Simulation summary

As4AuZr2 (P-4m2)
functional: DFT-r2SCAN
volume per atom: 20 Å³/atom

Be3Cd3S5Te (P3m1)
functional: SevenNet-0 (machine-learned potential)
volume per atom: 21 Å³/atom

InBSb2 (P-4m2), -2% uniaxial strain along [100]
functional: TM
volume per atom: 25 Å³/atom

CKN (Pmmn)
functional: DFT-PBEsol
volume per atom: 22 Å³/atom